DFT results

Crystal; Symmetry; Case; Theory; Remark; Surface energy σ [J m⁻²]
(100) ordered Cd0.2Hg0.4Zn0.4Te surface; I-4m2; 8.9 Å film; vdW-DF3-opt2; doubtful: it includes the strain energy of another functional's geometry; 0.31
(311) antifluorite lithia surface; -; 9.7 Å film; HISS; doubtful: it includes the strain energy of another functional's geometry; 1.66
(100) ScBiO3 surface; Pnma; 5.8 Å film; SevenNet-l3i5 (machine-learned potential); -; 0.69
(100) TaNi5 surface; Cmmm; 5.4 Å film; HSE06; doubtful: it includes the strain energy of another functional's geometry; 2.62
(010) Ge3O4 surface; Pbam; 12.5 Å film; PBEsol; -; 0.37
(10-10) Ba3Se2Po surface; P-3m1; 16.4 Å film; PBEsol; -; 0.79
SrRhNiSb2; P4/nmm; (100) surface, 4.5 Å film; HSE06; doubtful: it includes the strain energy of another functional's geometry; 0.78
Ca2Pd2Bi; C2/c; (100) surface, 9.7 Å film; PBEsol; -; 0.85
(110) Mn2FeGa surface; Fm-3m; 8.2 Å film; HSE06; doubtful: it includes the strain energy of another functional's geometry; 1.31
(001) PdAgF4 surface; P21/c; 5.6 Å film; SevenNet-l3i5 (machine-learned potential); -; 0.15
(010) ordered Mg0.5Zn0.5Se surface; Pmc21; 7.1 Å film; PBEsol+D3; doubtful: it includes the strain energy of another functional's geometry; 0.58
Pb4CdTe5; C2/m; (100) surface, 15.4 Å film; r²SCAN+SOC; doubtful: it includes the strain energy of another functional's geometry; 0.30
Pt2Ni; I4/mmm; (001) surface, 11.0 Å film; MEAM (force field); -; 2.02
(11-20) CaHgI2 surface; R-3m; 15.4 Å film; r2SCAN; -; 0.21
Cd6SSe4Te; C2; (100) surface, 19.4 Å film; r²SCAN+SOC; doubtful: it includes the strain energy of another functional's geometry; 0.36
(001) CaRhSn2 surface; Cmcm; 11.2 Å film; r²SCAN+SOC; -; 0.95
(11-20) WC-type tantalum mononitride surface; -; 7.3 Å film; SevenNet-0 (machine-learned potential); -; 2.02
Cr2GaC (chromium gallium carbide); R3m; (11-20) face, 7.1 Å film; PBEsol; -; 2.69
Np (neptunium); P4/nmm; (100) face, 11.4 Å film; HSE06; doubtful: it includes the strain energy of another functional's geometry; 1.65
(010) YSbS3 surface; P21/m; 10.1 Å film; vdW-DF3-opt1; doubtful: it includes the strain energy of another functional's geometry; 0.62
(11-20) ordered Mg0.5Cd0.25Hg0.25Te surface; P3m1; 9.2 Å film; PBEsol; -; 0.25
(100) BaCaCdAsBi surface; Cmc21; 4.6 Å film; PBEsol; -; 0.64
(11-20) KSrSb surface; P63/mmc; 11.5 Å film; r²SCAN+SOC; doubtful: it includes the strain energy of another functional's geometry; 0.51
Ca2LaRh; Cmcm; (110) surface, 3.7 Å film; r2SCAN; -; 0.75